Simulation summary

V₁₅Co (Cmmm) by DFT-PBEsol → DOS within ~0.4 eV of E_F 1.413 states/eV per atom
BaMnS₂O₈ (R-3) by TASK → largest local magnetic moment (spin contribution) 4.689 μ_B